Computed values

formula  case  functional  remark  shortest Cl-Ti distance from the solute [Å]  shortest Cl-Co distance from the solute [Å]  shortest Cl-Si distance from the solute [Å]  Hirshfeld magnetic moment of the Cl solute [μB]  Voronoi volume of the Cl solute [Å³]
Cl incorporated on the Si sublattice where Si-terminated CoSi2(111) meets Ti(0001) in a coincidence lattice  lowest-energy site, 1 solute per 0.86 nm², 7:12 coincidence of surface cells, 10.9° rotation, Ti strained -2.2% and -2.2%  r2SCAN  an idealized interface, with no sites tried inside the Ti; the partner has distorted; the host has moments that may be an artifact; the interface was relaxed in a higher electronic state  2.30  2.47  3.16  0.01  13.7